First-principles data

Experimentally, HgS (P3121) has a band gap of 2.1 eV (red form). Calculations on mercury(II) sulfide (HgS) (Pmn21) with r²SCAN+rVV10 yield a calculated least direct gap with spin-orbit coupling of 0.99 eV. With r2SCAN, we obtain for PbCd2HfO6 (R3) a calculated least direct gap with spin-orbit coupling of 1.81 eV. Calculations on PtIn6Ge2O9 (Fm-3m) with r2SCAN yield a calculated least direct gap with spin-orbit coupling of 2.07 eV. With r²SCAN+rVV10, we obtain for Tl2HfI4Br2 (C2/m) a calculated least direct gap with spin-orbit coupling of 2.26 eV.